Simulation summary

amorphous fluorinated silicon oxide (SiOF) with 7 at.% fluorine (simulation cell Si$_{36}$F$_{8}$O$_{68}$), one N2 molecule, at one cell's lowest site, centred 3.11 Å from the nearest atom of the undisturbed glass, closest contact N to F 3.07 Å by PBE0-D3(BJ) on r2SCAN+rVV10 geometries (remark: not checked against measurements; the glass is a bond-switching model) -> gas insertion energy E$_{ins}$ (w.r.t. the free gas, negative for binding) -0.28 eV
single Ru atom inserted into an amorphous SiN:H network with 20 at.% H, charge -1, Fermi level at mid-gap, mean over cells' lowest sites by r2SCAN (remark: not checked against measurements; the glass is a bond-switching model; the glass settled further in some cells) -> E$_{sol}$ vs. bulk Ru 2.30 eV, solution energy relative to a free Ru atom -3.97 eV
copper dialuminide in I4/mcm, S$_{\mathrm{i}}$ center, most stable site, S next to 4 Al, S taken from H2S with release of H2 by RPBE on rescaled r2SCAN geometries (remark: not checked against measurements) -> E$_{sol}$ (no ZPE) 0.72 eV, energy of solution corrected for zero-point vibrations using r2SCAN frequencies 0.65 eV
a-SiCN:H with 21 at.% H (modeled as Si$_{46}$N$_{32}$C$_{26}$H$_{28}$), one NO molecule, at one cell's lowest site, centred 2.41 Å from the nearest atom of the undisturbed glass, closest contact O to H 2.35 Å by PBE0-D3(BJ) on r2SCAN+rVV10 geometries (remark: not checked against measurements; the glass is a bond-switching model; the search can miss sites where the gas takes an electron or reacts; for the intact gas, which may also react with the glass) -> gas insertion energy E$_{ins}$ (w.r.t. the free gas, negative for binding) -0.26 eV